## amorphous HfO$_2$ with a surface fluorine density of 6.7 nm⁻², reacted HCOOH (split into CHO2 (on Hf) and H (on O)), θ = 0.84 nm⁻²
r²SCAN on r²SCAN+rVV10 geometries results
remark: one small patch, and a learned potential made the glass; the surface is metastable, as it has a lower form; other products may be lower
shift of the vacuum level by the adsorbate (relative to the adsorbate-free surface): -0.17 eV

## H interstitial close to the Ge(110)/GeO$_2$ interface, 0.9 Å deep in the amorphous GeO$_2$ measured from interface #2, number of O bonds 1 for charge +1 e and 1 for charge -1 e
r2SCAN results
remark: one site in one model; one charge is only metastable; the H stays a proton, with its electrons on the stack's own atoms; the same calculation in HSE06 missed its lab check
transition level above valence band of Ge (+1/0): 0.54 eV

## rutile titanium(IV) oxide, In$_{Ti}$, each chemical potential set to the energy per atom of the pure element
HSE06 results
remark: a hybrid suits this metal reservoir poorly; not checked against measurements
formation energy with Fermi level at valence band top (charge +1): 6.44 eV

## substitutional Sn on the Si site near the Si$_3$N$_4$ surface covered with SiO$_2$, a-SiO$_2$ side, 1.2 Å from interface 2, local coordination 1 N + 3 O
HSE06 results
remark: one site in one model
net spin moment (charge state 0): 0.00 μB
length of the Sn atom's shortest bond, to O (charge state 0): 1.921 Å
intrinsic atomic orbital (IAO) charge of the Sn atom (charge state 0): 1.80 e

## surface reaction HCHO_ads → CH$_2$_ads + O_ads on Ru(0001) with 2.9 × 10¹⁴ cm⁻² of preadsorbed PF$_3$, in-plane cell area 1.02 nm²
r²SCAN+rVV10//rev-vdW-DF2 results
remark: the same calculation in rev-vdW-DF2 missed its lab check on clean surfaces' barriers; any barrier to entering the layer is left out
energy of the transition state relative to the gas-phase reactant: -0.71 eV

## breakup of surface-bound Al(CH$_3$)$_3$ into adsorbed Al(CH$_3$)$_2$ and CH$_3$ fragments on the (321) face of molybdenum already carrying 3.6 N(CH$_3$)$_2$ per square nanometer, in-plane cell area 1.11 nm²
RPBE//rev-vdW-DF2 results
remark: the layer rearranges into a higher form than its reference, and a lower one may exist
energy of the transition state relative to the gas-phase reactant: 1.86 eV

## β-Si3N4(0001) with 6.0 NH2 and 6.0 NH per nm², N atom (in C4H13N2Si; bonded to 2 H and Si; accepting an H bond from N) of the adsorbed product of the step N-SiH2(NHtBu)* + NH2 → N-SiH(NH2)(NHtBu)* + H (earlier: SiH2(NHtBu)2 binds at N-H and loses NHtBu as tBuNH2), coverage 0.67 per nm²
HSE06 ΔSCF on r²SCAN+rVV10 geometries results
remark: not checked against measurements; the product may have lower forms
core-level N 1s binding-energy shift (relative to N bonded to H, C and Si in gaseous SiH2(NHtBu)2): -0.78 eV

## Al(Me-amd)(CH$_3$)$_2$ adsorbed on Al/Co-terminated CoAl(110), Me-amd: N,N'-dimethylacetamidinate
detailed balance with unit sticking on r²SCAN+rVV10//rev-vdW-DF2 results
remark: the same calculation in rev-vdW-DF2 missed its lab check on binding energies; a bond is so stretched that an adsorbate may be little more than its pieces; the slab's lower magnetic state isn't used
log10 of the desorption rate constant in s⁻¹ (300 °C): -0.4
log10 of the desorption rate constant in s⁻¹ (400 °C): 2.6

## zincblende gallium monoarsenide, H$_{i}$-Se$_{As}$ pair, charge +1, spin 1/2, about C3v symmetry, nucleus: As with 4 Ga at 2.42 to 2.46 Å, 3.63 Å from the atom with the most spin, mean of 3 alike
DD-PBE0 on HSE06 geometries results
remark: this charge is never the stable one
quadrupole coupling eQVzz/h of ⁷⁵As: 12.7 MHz
net spin on the atom (in its Voronoi cell): 0.009 electrons

## hydroxylated hexagonal La$_2$O$_3$(0001) with a surface OH concentration of 10.0 × 10¹⁴ cm⁻², surface O atom (bonded to 2 La, and to Ti of the adsorbate; 0.1 Å below the adsorbate-free surface's top heavy atom) beside the adsorbed product of the step O-Ti(NMe2)3* + H2O → O-Ti(NMe2)2(OH)* + HNMe2 (earlier: Ti(NMe2)4 binds at O-H and loses NMe2 as HNMe2), θ = 0.83 nm⁻²
r²SCAN ΔSCF on r²SCAN+rVV10 geometries results
remark: its lab check passed, but had no case like this; one of several forms of this termination; the surface is metastable, as it has a lower form; the substrate's O line converged slowly; the product may have lower forms
initial-state part of the O 1s shift (relative to the substrate's own line): 0.83 eV

## a-In–Ga–Zn–O with cation ratio In:Ga:Zn = 1:1:2, O atom (bonded to 1 In and 3 Zn; 2.62 Å from the defect) at an O vacancy holding one H (charge -1; as H on metal; the missing O was bonded to 2 In and 2 Zn; nearest metals Zn at 1.7 Å, Zn at 2.0 Å, In at 2.1 Å, In at 2.1 Å and In at 3.1 Å)
LAK on r²SCAN geometries results
remark: such values missed their lab check; a learned potential made the glass; it may ionize in a larger cell; metals trap two of the electrons, and in HSE06 such forms are almost never as stable as charge +1
quadrupole coupling C_Q of ¹⁷O: 1.24 MHz

## β-gallium sesquioxide, Mg$_{Ga}$, Wyckoff letter i, multiplicity 4, bonded to 6 O, mean bond length 2.00 Å
r2SCAN results
unpaired electrons (charge +1): 0.0

## (110) facet of CuCl, ligand transfer Cl* + Si(CH3)3(NMe2) → NMe2* + SiCl(CH3)3, which hands NMe2 to a top Cu atom (originally bonded to 3 Cl), surface area of 1.60 nm² per cell
HSE06-D3(BJ)//r²SCAN+rVV10 results
remark: r2SCAN+rVV10 missed its lab check on barriers; other bonds change too; the product has a lower form; the whole slab distorted, so it may not be the real surface
overall barrier (largest rise from any state to a later one, desorption included): 3.42 eV

## Si(111), with one OH on each top Si atom, after replacing 2.6 OH per nm² by Cl, 1.15 nm² cell
r²SCAN+rVV10 results
mean Bader charge (added Cl bonded to 1 Si): -0.77 e
mean Cl-Si bond length (added Cl bonded to 1 Si): 2.094 Å

## clean CoSi$_2$(111) with the surface stacking sequence Si/Co/Si, I atom (bonded to Ti) of intact adsorbed TiI4, θ = 0.91 nm⁻²
r²SCAN ΔSCF on r²SCAN+rVV10 geometries results
remark: not checked against measurements; partly dissociated, with a bond stretched by over 18%; at best metastable, as a reacted form is lower
core-level I 3d5/2 binding-energy shift (relative to I bonded to Ti in gaseous titanium tetraiodide, after adding the adsorbate-free surface's work function): -1.82 eV
initial-state part of the I 3d5/2 shift (relative to I bonded to Ti in gaseous titanium tetraiodide, after adding the adsorbate-free surface's work function): 0.00 eV
final-state (screening) part of the I 3d5/2 shift (relative to I bonded to Ti in gaseous titanium tetraiodide, after adding the adsorbate-free surface's work function): -1.82 eV

## AlH$_3$Cl* dissociating to AlH$_3$* + Cl* on Al/Cu-terminated η2-CuAl(001) (b < c < a)
harmonic transition-state theory on optB88-vdW//rev-vdW-DF2 results
remark: the same calculation in rev-vdW-DF2 missed its lab check on barriers; an earlier saddle may be higher
log10 of the forward rate constant in s⁻¹ (200 °C): 9.8
log10 of the forward rate constant in s⁻¹ (300 °C): 10.3
log10 of the forward rate constant in s⁻¹ (400 °C): 10.7
log10 of the backward rate constant in s⁻¹ (300 °C, per site at unit coverages): 10.5